Calculated properties

0.25 ML O(fcc)/Ir(111)-(2×2), surface Ir atom (bonded to O and 9 Ir, and to C of the adsorbate; 1.0 Å below the adsorbate-free surface's top heavy atom) beside intact adsorbed COS, adsorbed at an areal density of 0.98/nm² by r2SCAN ΔSCF on r2SCAN+rVV10 geometries (remark: its lab check passed, but had no case like this; at best metastable, as a reacted form is lower) → Fermi-referenced Ir 4f7/2 XPS binding energy calibrated to a single measured peak 60.82 eV, Ir 4f7/2 binding energy shift relative to the substrate peak 0.01 eV, Ir 4f7/2 XPS shift due to initial-state effects, measured from the substrate's own peak -0.17 eV, final-state (screening) contribution to the Ir 4f7/2 binding energy shift from the substrate line 0.18 eV